Q: What does r2SCAN give for an Y dopant on a Nb site (6-fold site) in Nb3B2 (P4/mbm) (sublattice concentration 1/18)?
A: The substitution energy is 2.51 eV.

Task: estimate the LDA result for a Co dopant on a Pt site (14-fold site) in CaSc2Pt3 (P4/mmm) (sublattice concentration 1/12) (remark: doubtful: it includes the strain energy of another functional's geometry).
Answer: substitution energy 1.79 eV

Q: What does MS-B86bl give for a Li dopant on a Pb site in PbO2 (Pnma) (sublattice concentration 1/8) (remark: doubtful: it includes the strain energy of another functional's geometry)?
A: The substitution energy is 3.52 eV.

Task: estimate the r2SCAN+rVV10 result for a Hf dopant on a vanadium site (site 1 of 4) in ZrTi3V8 (P3m1) (sublattice concentration 1/24).
Answer: substitution energy 0.78 eV

Task: estimate the PBEsol result for a Ga dopant on a Zn site (4-fold site) in LaZn3In (C2/m) (sublattice concentration 1/18).
Answer: substitution energy -0.47 eV

Task: estimate the OFR2 result for a Li dopant on a Ti site in hexagonal TiB2 (sublattice concentration 1/8) (remark: doubtful: it includes the strain energy of another functional's geometry).
Answer: substitution energy 3.26 eV

Q: What does PBEsol give for an As dopant on a Ge site (site 1 of 11) in Ge11Si5 (P1) (sublattice concentration 1/44) (remark: doubtful)?
A: The substitution energy is 0.47 eV.

Task: estimate the r2SCAN result for a Re dopant on a Ni site in ZrNi2Si2 (I4/mmm) (sublattice concentration 1/10).
Answer: substitution energy 1.30 eV

Task: estimate the HSE06 result for a vanadium dopant on a Ta site in TaAs (I41md) (sublattice concentration 1/18) (remark: doubtful: it includes the strain energy of another functional's geometry).
Answer: substitution energy 0.50 eV

Task: estimate the HSE06 result for Ag substituting for Mo in cubic perovskite BaMoO3 (Pm-3m) (1 in 8) (remark: doubtful).
Answer: substitution energy 3.41 eV

Task: estimate the PBEsol result for an Os dopant on a Fe site in SrRuFeO6 (P312) (sublattice concentration 1/6) (remark: doubtful).
Answer: substitution energy 0.43 eV

Task: estimate the HSE06 result for Al substituting for Mg (site 2 of 4) in Ca3Mg7Ag4 (C2/m) (1 in 21).
Answer: substitution energy -0.01 eV